formula	space group	case	functional	calculated energy gap [eV]
HfCrN	P4/nmm	-	HSE06 hybrid DFT	0.00
PtSnMoS6	P312	sheet, 2 layers	HSE12s	0.37
RuRh2Ga3	P4/mmm	-	HSE06 hybrid DFT	0.00
Mg2YGa4	C2/c	(001) surface, 5.7 Å film	r2SCAN meta-GGA	0.00
TaGa2Al	I4/mmm	(1 0 0) facet, 7.6 Å thick film	HSE03	0.00
Ni5Ga2Sb	I4/mmm	-	r2SCAN meta-GGA	0.00
TaZn8	I4/mmm	-	GGA-PBEsol	0.00
Hf2TaSi2	P4/mbm	(1 0 0) facet, 6.8 Å thick film	HSE06 hybrid DFT	0.00
V2Mo	I4/mmm	(110) surface, 8.5 Å film	mBEEF	0.00
NiCu2Sn4	C2/m	(0 0 1) facet, 10.3 Å thick film	HSEsol	0.00
CuSn2GaO4	C2/m	(100) surface, 16.9 Å film	HSE06 hybrid DFT	1.96
WCrB2	I41md	-	HSE06 hybrid DFT	0.00